Computed values

crystal; space group; theory; volume per atom [Å3/atom]
PtNi2; C2/m, #12; r²SCAN; 12.5